Mg2Cd3Se3Te2 (R3m), (11-20) surface, 6.6 Å film
functional: HSE06
mean nearest-neighbor separation: 2.618 Å
film thickness measured between the outermost atomic centers: 5.093 Å
min. internuclear distance: 2.506 Å

rhombohedral Hf$_{2}$Te$_{3}$ (R$\bar{3}$, No. 148), neutral Hf vacancy (VHf) (7-fold site), 30-atom cell, Te-rich
functional: r2SCAN+D3(BJ)
remark: doubtful: it includes the strain energy of another functional's geometry
E$_{f}$: -1.1 eV

orthorhombic ZnSr$_{2}$PAs (Cmc2$_{1}$, No. 36)
functional: HSE06
E$_{form}$: -1.1 eV per atom

Co4Ni (C2/m), (001) surface, 10.5 Å film
functional: PBEsol+SOC
surface energy per unit area: 3.1 J/m²

La2AgAu3Sn4 (P-4m2), neutral Sn vacancy (site 1 of 3), 30-atom cell
functional: r2SCAN+SOC
mean density of states in a window of roughly ±0.4 eV centred on E$_{F}$: 0.362 states/eV per atom

trigonal In$_{3}$Ru$_{2}$Sc$_{3}$ (P31m, No. 157), neutral interstitial In ($\mathrm{In_{i}}$), 24-atom cell, from the pure elements
functional: r2SCAN+D3(BJ)+SOC
remark: doubtful: it includes the strain energy of another functional's geometry
E$_{f}$: 1.3 eV

orthorhombic Al$_{3}$AgTi$_{2}$ (Cmmm, No. 65), (0 1 0) surface, 6.2 Å film
functional: r2SCAN+SOC
mean density of states in a window of roughly ±0.2 eV centred on E$_{F}$: 0.953 states/eV per atom

hexagonal Al$_{6}$Sc$_{2}$Y (P6/mmm, No. 191), (10$\bar{1}$0) surface, 13.4 Å film
functional: r2SCAN
mean density of states in a window of roughly ±0.2 eV centred on E$_{F}$: 0.506 states/eV per atom